First-principles data

Formula; Symmetry; Functional; Calculated Eg [eV]
Cu2InAlS4; I-4, #82; r2SCANh; 1.94